MgInAs in R-3m | HSE06 hybrid DFT | computed band gap in the presence of spin-orbit coupling 0.00 eV